Relaxed structures from a DFT study of the reaction AlH3(N(CH3)3)* → AlH3* + N(CH3)3* on Mo(110) precovered with 10.7 O per nm²

They can include metastable forms and reference structures, such as a clean host or a free molecule. Learned potentials proposed many of the starting structures, and made any amorphous part.

A slab (Mo64O12), relaxed in rev-vdW-DF2 with the first 32 atoms held:
76
Lattice="10.9074 0 0 -3.6358 10.2836 0 0 0 25" pbc="T T F"
Mo 0 0 6
Mo 2.727 0 6
Mo 5.454 0 6
Mo 8.181 0 6
Mo -0.909 2.571 6
Mo 1.818 2.571 6
Mo 4.545 2.571 6
Mo 7.272 2.571 6
Mo -1.818 5.142 6
Mo 0.909 5.142 6
Mo 3.636 5.142 6
Mo 6.363 5.142 6
Mo -2.727 7.713 6
Mo 0 7.713 6
Mo 2.727 7.713 6
Mo 5.454 7.713 6
Mo 0.909 1.285 8.226
Mo 3.636 1.285 8.226
Mo 6.363 1.285 8.226
Mo 9.089 1.285 8.226
Mo 0 3.856 8.226
Mo 2.727 3.856 8.226
Mo 5.454 3.856 8.226
Mo 8.181 3.856 8.226
Mo -0.909 6.427 8.226
Mo 1.818 6.427 8.226
Mo 4.545 6.427 8.226
Mo 7.272 6.427 8.226
Mo -1.818 8.998 8.226
Mo 0.909 8.998 8.226
Mo 3.636 8.998 8.226
Mo 6.363 8.998 8.226
Mo 2.755 7.707 10.442
Mo 5.489 7.688 10.428
Mo 1.849 10.262 10.434
Mo 4.56 10.259 10.442
Mo 1.853 2.546 10.496
Mo 4.583 2.544 10.486
Mo -0.894 2.558 10.482
Mo 7.282 2.554 10.469
Mo -1.812 5.138 10.483
Mo 0.926 5.133 10.482
Mo 3.667 5.136 10.485
Mo 6.381 5.132 10.477
Mo -2.711 7.699 10.477
Mo 0.019 7.709 10.469
Mo -3.62 10.256 10.484
Mo -0.87 10.257 10.486
Mo 3.685 8.964 12.55
Mo 1.054 1.236 12.723
Mo 3.821 1.154 12.723
Mo 6.521 1.216 12.665
Mo 9.209 1.303 12.652
Mo 2.823 3.736 12.723
Mo 0.094 3.789 12.745
Mo 5.554 3.797 12.726
Mo 8.268 3.851 12.725
Mo -0.875 6.347 12.725
Mo 1.841 6.309 12.652
Mo 4.525 6.396 12.684
Mo -1.729 8.924 12.726
Mo 1.028 8.874 12.665
Mo 6.386 9.027 12.684
Mo 7.253 6.441 12.759
O 2.403 0.285 13.881
O 10.466 0.357 13.862
O 4.167 2.781 13.881
O 6.869 2.777 13.871
O 1.415 2.856 13.927
O 9.573 2.883 13.896
O 0.473 5.439 13.896
O 3.152 5.44 13.863
O 5.832 5.485 13.885
O 8.604 5.485 13.92
O -0.328 8.024 13.871
O 7.68 8.099 13.886
